First-principles data

monoclinic Cl<sub>8</sub>H<sub>2</sub>PtTl (C2/m) was studied in r2SCAN+rVV10, where its m*<sub>DOS</sub> (electrons) equals 9.7 m₀, its N<sub>C</sub> (300 K) equals 7.6e+20 cm⁻³, its energy offset of the next same-spin conduction band equals 0.86 eV, its effective mass of holes equals 11 m₀, its valence-band density-of-states effective mass equals 7.7 m₀ and its effective valence band density of states (300 K) equals 5.4e+20 cm⁻³.
trigonal AcO<sub>6</sub>Rb<sub>3</sub>Sb<sub>2</sub> (P-3m1) was studied in r²SCAN, where its m*<sub>DOS</sub> (electrons) equals 1.6 m₀, its N<sub>C</sub> (300 K) equals 5e+19 cm⁻³, its ΔE to next CB equals 0.87 eV, its effective mass of holes equals 1.8 m₀, its valence-band density-of-states effective mass equals 4.9 m₀ and its effective valence band density of states (300 K) equals 2.7e+20 cm⁻³.
rhombohedral Ce<sub>3</sub>Cs<sub>3</sub>PaSe<sub>8</sub> (R-3m) was studied in r2SCAN+rVV10, where its m*<sub>DOS</sub> (electrons) equals 7.6 m₀, its N<sub>C</sub> (300 K) equals 5.3e+20 cm⁻³, its energy offset of the next same-spin conduction band equals 0.00 eV, its ΔE from CBM to opposite-spin CBM equals 0.03 eV, its valence-band density-of-states effective mass equals 12 m₀ and its effective valence band density of states (300 K) equals 1e+21 cm⁻³.
Within r2SCAN+rVV10, C8H12Br2Se (C2/c) is found to have a m*<sub>DOS</sub> (electrons) of 1.8 m₀, a N<sub>C</sub> (300 K) of 6e+19 cm⁻³, a ΔE to next CB of 0.00 eV, an effective mass of holes of 1.4 m₀, a valence-band density-of-states effective mass of 1.3 m₀ and an effective valence band density of states (300 K) of 3.7e+19 cm⁻³.
Within r2SCAN+U+rVV10, Ni(H3PO4)2(H2PO4)2 (P-1) is found to have a m*<sub>DOS</sub> (electrons) of 12 m₀, a N<sub>C</sub> (300 K) of 1.1e+21 cm⁻³, an energy offset of the next same-spin conduction band of 0.09 eV, a ΔE from CBM to opposite-spin CBM of 1.24 eV, an effective mass of holes of 12 m₀ and a valence-band density-of-states effective mass of 6.6 m₀.
rhombohedral CrS<sub>3</sub>Sc (R-3) was studied in r²SCAN, where its m*<sub>DOS</sub> (electrons) equals 2.4 m₀, its N<sub>C</sub> (300 K) equals 9.3e+19 cm⁻³, its energy offset of the next same-spin conduction band equals 0.02 eV, its ΔE from CBM to opposite-spin CBM equals 0.45 eV, its effective mass of holes equals 1.3 m₀ and its valence-band density-of-states effective mass equals 3.4 m₀.
Within r2SCAN+rVV10, monoclinic C<sub>4</sub>H<sub>7</sub>CdIN<sub>2</sub>OS<sub>2</sub> (P2<sub>1</sub>/c) is found to have a m*<sub>DOS</sub> (electrons) of 5.9 m₀, a N<sub>C</sub> (300 K) of 3.6e+20 cm⁻³, a ΔE to next CB of 0.00 eV, an effective mass of holes of 1.2 m₀, a valence-band density-of-states effective mass of 3.9 m₀ and an effective valence band density of states (300 K) of 1.9e+20 cm⁻³.
monoclinic Ac<sub>2</sub>CsIO<sub>8</sub> (P2/m) was studied in r²SCAN, where its m*<sub>DOS</sub> (electrons) equals 0.93 m₀, its N<sub>C</sub> (300 K) equals 2.3e+19 cm⁻³, its ΔE to next CB equals 2.30 eV, its effective mass of holes equals 2.4 m₀, its valence-band density-of-states effective mass equals 4.1 m₀ and its effective valence band density of states (300 K) equals 2.1e+20 cm⁻³.
Within r2SCAN+rVV10, trigonal Bi<sub>2</sub>Pb<sub>2</sub>S<sub>5</sub> (P-3m1) is found to have a m*<sub>DOS</sub> (electrons) of 0.57 m₀, a N<sub>C</sub> (300 K) of 1.1e+19 cm⁻³, a ΔE to next CB of 0.47 eV, an effective mass of holes of 0.74 m₀, a valence-band density-of-states effective mass of 1.3 m₀ and an effective valence band density of states (300 K) of 3.6e+19 cm⁻³.
triclinic C<sub>9</sub>H<sub>8</sub>O<sub>4</sub> (P-1) was studied in r2SCAN+rVV10, where its m*<sub>DOS</sub> (electrons) equals 8.1 m₀, its N<sub>C</sub> (300 K) equals 5.8e+20 cm⁻³, its ΔE to next CB equals 0.00 eV, its effective mass of holes equals 15 m₀, its valence-band density-of-states effective mass equals 15 m₀ and its effective valence band density of states (300 K) equals 1.4e+21 cm⁻³.
Within r²SCAN, Ra2CuSi2O7 (P-421m) is found to have a m*<sub>DOS</sub> (electrons) of 24 m₀, a N<sub>C</sub> (300 K) of 2.9e+21 cm⁻³, an energy offset of the next same-spin conduction band of 2.15 eV, an effective mass of holes of 3.9 m₀, a valence-band density-of-states effective mass of 8.3 m₀ and an effective valence band density of states (300 K) of 6e+20 cm⁻³.
orthorhombic O<sub>7</sub>V<sub>3</sub>Zn (Pnma) was studied in r2SCAN+U, where its m*<sub>DOS</sub> (electrons) equals 6.5 m₀, its N<sub>C</sub> (300 K) equals 4.1e+20 cm⁻³, its energy offset of the next same-spin conduction band equals 0.00 eV, its ΔE from CBM to opposite-spin CBM equals 0.58 eV, its effective mass of holes equals 24 m₀ and its valence-band density-of-states effective mass equals 14 m₀.